Compound; Case; Theory; Remark; Length of the new Ru-H bond in the product [Å]
methylated amorphous SiO2 (a model of SiOCH), with 2.8 Si-CH3 and 1.4 OH per nm², carrying the product of O-H* + Ru(dmbd)(CO)3 → O-Ru(CO)3(dmbd·H)*; reaction Ru(CO)3(dmbd·H)* + H2 → Ru(CO)2(dmbd·H)(H2)* + CO, 1.45 nm² cell; r²SCAN+rVV10; "one patch of a glass that a learned potential made; the slab may have a lower form"; 1.81
amorphous HfO2 with 6.7 OH per nm², carrying the product of O-H* + RuCp2 → O-Ru(C5H5)* + CpH; reaction Ru(C5H5)* + H2 → RuH* + CpH, 1.19 nm² cell; r²SCAN+rVV10; "a structure isn't fully relaxed; one patch of a glass that a learned potential made; the reference surface relaxed to a lower form"; 1.55